When Ga4Al6Sn [I4/mmm] is calculated with r²SCAN, the hyperbolic bandwidth is 0.00 eV, the metric chroma (C*) is 0.00, the color coordinate L* is 97, the CIELAB red–green component is 0.00, the b* (yellowness/blueness) is 0.00 and the minimum principal-axis plasma energy ħω_p,min is 7.83 eV. When Mg2AlSi3 [P4/mmm] is calculated with r²SCAN, the hyperbolic bandwidth is 0.26 eV, the metric chroma (C*) is 7, the color coordinate L* is 85, the CIELAB red–green component is 4, the b* (yellowness/blueness) is -6 and the minimum principal-axis plasma energy ħω_p,min is 6.64 eV.